{"formula": "one Zn atom on free-standing pristine hexagonal bilayer SiO2", "xc": "r2SCAN+rVV10", "remark": "not checked against measurements", "through-plane migration barrier across the sheet from the landing site [eV]": 0.96}
{"formula": "single platinum atom on free-standing graphene with a four-atom vacancy centred on one C with its three neighbours, its 6 edge atoms each bonded to one H", "xc": "rev-vdW-DF2 on r2SCAN+rVV10 geometries", "remark": "not checked against measurements; an electronic state is unsure; leaving the opening costs more", "through-plane migration barrier across the sheet from the landing site [eV]": 0.84}
{"formula": "single Sb atom on freestanding pristine monolayer 1T-PtSe2", "xc": "HSE06+rVV10 on r2SCAN+rVV10 geometries", "remark": "not checked against measurements; a trap on the path costs more to leave", "through-plane migration barrier across the sheet from the landing site [eV]": 2.25}
{"formula": "one Ti atom on free-standing monolayer 1H-WS2 with a vacancy of one W and all its six S neighbours", "xc": "rev-vdW-DF2 on r2SCAN+rVV10 geometries", "remark": "not checked against measurements; the empty opening is metastable; leaving the opening costs more", "through-plane migration barrier across the sheet from the landing site [eV]": 0.13}
{"formula": "one Zn atom on free-standing graphene with a Stone-Wales defect", "xc": "HSE06+rVV10 on r2SCAN+rVV10 geometries", "remark": "not checked against measurements", "through-plane migration barrier across the sheet from the landing site [eV]": 6.11}
{"formula": "one Ir atom on free-standing monolayer h-BN with a six-atom hole (one ring) whose 6 rim atoms each carry one H", "xc": "rev-vdW-DF2 on r2SCAN+rVV10 geometries", "remark": "not checked against measurements; the top is a crossing of two electronic states; a trap on the path costs more to leave; assumes that the spin changes freely; leaving the opening costs more; this method shows no barrier at that structure", "through-plane migration barrier across the sheet from the landing site [eV]": -0.25}
{"formula": "single Pt adatom on a free-standing pristine 1H-MoTe2 monolayer", "xc": "r2SCAN+rVV10", "remark": "not checked against measurements; a trap on the path costs more to leave", "through-plane migration barrier across the sheet from the landing site [eV]": 0.93}
{"formula": "single copper adatom on an unsupported perfect monolayer of h-BN", "xc": "RPBE on r2SCAN+rVV10 geometries", "remark": "not checked against measurements", "through-plane migration barrier across the sheet from the landing site [eV]": 6.30}
{"formula": "one Rh atom on free-standing monolayer 1H-WS2 with two S vacancies, one in each face and as close as they can be", "xc": "rev-vdW-DF2 on r2SCAN+rVV10 geometries", "remark": "not checked against measurements", "through-plane migration barrier across the sheet from the landing site [eV]": 3.21}
{"formula": "one Mn atom on free-standing graphene with a divacancy rebuilt as three pentagons and three heptagons", "xc": "r2SCAN+rVV10", "remark": "not checked against measurements; a lower path may be missing; assumes that the spin changes freely", "through-plane migration barrier across the sheet from the landing site [eV]": 3.21}
{"formula": "one Ir atom on free-standing graphene with a trivacancy", "xc": "r2SCAN+rVV10", "remark": "not checked against measurements; the atom falls into the opening, which then holds it; leaving the opening costs more", "through-plane migration barrier across the sheet from the landing site [eV]": 0.00}
{"formula": "Ni adatom on free-standing single-layer hexagonal BN with an SW defect", "xc": "HSE06+rVV10 on r2SCAN+rVV10 geometries", "remark": "not checked against measurements; the atom heals the defect", "top-to-bottom penetration barrier (Eb) from the as-landed adsorbed state [eV]": 0.86, "Eb(bottom→top) through the sheet, referenced to the landing site [eV]": 1.11}
{"formula": "single Li atom on freestanding 1H-MoTe2 monolayer with one Te vacancy in the top Te layer", "xc": "HSE06+rVV10 on r2SCAN+rVV10 geometries", "remark": "not checked against measurements", "top-to-bottom penetration barrier (Eb) from the as-landed adsorbed state [eV]": 2.31, "Eb(bottom→top) through the sheet, referenced to the landing site [eV]": 1.79}
{"formula": "Bi adatom on a free-standing 1T-TiS2 monolayer with a nearest-neighbour S divacancy across the layer, one vacancy in the top and one in the bottom face", "xc": "HSE06+rVV10 on r2SCAN+rVV10 geometries", "remark": "not checked against measurements; the empty opening is metastable; assumes that the spin changes freely", "through-plane migration barrier across the sheet from the landing site [eV]": 1.18}
{"formula": "one Pd atom on a free-standing 1H-MoSe2 sheet with a MoSe3 vacancy complex cut from the top side, three Se neighbours of the missing Mo being absent", "xc": "RPBE on r2SCAN+rVV10 geometries", "remark": "not checked against measurements; leaving the opening costs more", "top-to-bottom penetration barrier (Eb) from the as-landed adsorbed state [eV]": 0.65, "Eb(bottom→top) through the sheet, referenced to the landing site [eV]": 0.00}
{"formula": "Fe single atom on a free-standing 1H-MoSe2 monolayer with a single O-for-Se substitution in the top Se layer", "xc": "RPBE on r2SCAN+rVV10 geometries", "remark": "not checked against measurements; assumes that the spin changes freely", "top-to-bottom penetration barrier (Eb) from the as-landed adsorbed state [eV]": 1.15, "Eb(bottom→top) through the sheet, referenced to the landing site [eV]": 1.23}
{"formula": "one Li adatom on free-standing 1L 1H-MoS2 with one substitutional Re (Re_Mo)", "xc": "HSE06+rVV10 on r2SCAN+rVV10 geometries", "remark": "not checked against measurements", "through-plane migration barrier across the sheet from the landing site [eV]": 3.00}
{"formula": "one In atom on free-standing monolayer 1H-WSe2 with one W vacancy", "xc": "rev-vdW-DF2 on r2SCAN+rVV10 geometries", "remark": "not checked against measurements; a trap on the path costs more to leave; from below, a trap on the path costs more to leave; leaving the opening costs more", "top-to-bottom penetration barrier (Eb) from the as-landed adsorbed state [eV]": 0.32, "Eb(bottom→top) through the sheet, referenced to the landing site [eV]": 0.32}
{"formula": "isolated Na atom on free-standing monolayer 1H-MoS2 containing a tilt grain boundary of misorientation angle 21.8° made of 5- and 7-membered rings with S-S homoelemental bonds", "xc": "RPBE on r2SCAN+rVV10 geometries", "remark": "not checked against measurements", "through-plane migration barrier across the sheet from the landing site [eV]": 3.39}
{"formula": "single Fe atom on freestanding pristine monolayer 1T-HfS2", "xc": "HSE06+rVV10 on r2SCAN+rVV10 geometries", "remark": "not checked against measurements; may not be converged", "through-plane migration barrier across the sheet from the landing site [eV]": 3.12}
{"formula": "Mo (single atom) / free-standing 1L h-BN with divacancy", "xc": "r2SCAN+rVV10", "remark": "not checked against measurements; assumes that the spin changes freely; leaving the opening costs more", "through-plane migration barrier across the sheet from the landing site [eV]": 1.25}
{"formula": "single Mo atom on freestanding 1H-MoSe2 monolayer with one Se vacancy in the top Se layer", "xc": "rev-vdW-DF2 on r2SCAN+rVV10 geometries", "remark": "not checked against measurements; the top is a crossing of two electronic states; from below, a trap on the path costs more to leave; assumes that the spin changes freely", "top-to-bottom penetration barrier (Eb) from the as-landed adsorbed state [eV]": 2.89}
{"formula": "one iron atom on an unsupported, defect-free monolayer of GaS", "xc": "rev-vdW-DF2 on r2SCAN+rVV10 geometries", "remark": "not checked against measurements; a trap on the path costs more to leave", "through-plane migration barrier across the sheet from the landing site [eV]": 0.04}
{"formula": "one cadmium atom on a suspended hexagonal BN single layer with one boron monovacancy", "xc": "RPBE on r2SCAN+rVV10 geometries", "remark": "not checked against measurements; leaving the opening costs more", "through-plane migration barrier across the sheet from the landing site [eV]": 1.83}
{"formula": "single Li adatom on a free-standing pristine 1H-WSe2 monolayer", "xc": "rev-vdW-DF2 on r2SCAN+rVV10 geometries", "remark": "not checked against measurements", "through-plane migration barrier across the sheet from the landing site [eV]": 3.02}
{"formula": "one Mg atom on free-standing monolayer GaS with one S vacancy in the upper face", "xc": "r2SCAN+rVV10", "remark": "not checked against measurements; a trap on the path costs more to leave; from below, a trap on the path costs more to leave", "top-to-bottom penetration barrier (Eb) from the as-landed adsorbed state [eV]": 1.15, "Eb(bottom→top) through the sheet, referenced to the landing site [eV]": 0.70}
{"formula": "Pd adatom on a free-standing 1H-NbS2 monolayer with a V_S2 column vacancy (top and bottom S of the same column missing)", "xc": "rev-vdW-DF2", "remark": "not checked against measurements", "through-plane migration barrier across the sheet from the landing site [eV]": 1.36}
{"formula": "lone manganese atom on a free-standing one-layer 1H-WSe2 membrane with a top-side Se vacancy dimer", "xc": "r2SCAN+rVV10", "remark": "not checked against measurements", "top-to-bottom penetration barrier (Eb) from the as-landed adsorbed state [eV]": 3.23, "Eb(bottom→top) through the sheet, referenced to the landing site [eV]": 1.01}
{"formula": "one Cu atom on free-standing monolayer 1H-WSe2 with O in place of one Se of the upper face", "xc": "HSE06+rVV10 on r2SCAN+rVV10 geometries", "remark": "not checked against measurements", "top-to-bottom penetration barrier (Eb) from the as-landed adsorbed state [eV]": 2.68, "Eb(bottom→top) through the sheet, referenced to the landing site [eV]": 2.65}
{"formula": "single Hf adatom on a free-standing pristine 1H-WSe2 monolayer", "xc": "r2SCAN+rVV10", "remark": "not checked against measurements; a trap on the path costs more to leave; the highest hop lies on one face, not in the crossing; assumes that the spin changes freely", "through-plane migration barrier across the sheet from the landing site [eV]": 0.42}
{"formula": "one Ni atom on free-standing monolayer 1H-WS2 with one W vacancy", "xc": "rev-vdW-DF2 on r2SCAN+rVV10 geometries", "remark": "not checked against measurements; leaving the opening costs more", "through-plane migration barrier across the sheet from the landing site [eV]": 0.09}
{"formula": "Bi adatom on a free-standing 1H-NbS2 monolayer with a V_S2 column vacancy (top and bottom S of the same column missing)", "xc": "RPBE on rev-vdW-DF2 geometries", "remark": "not checked against measurements", "through-plane migration barrier across the sheet from the landing site [eV]": 2.37}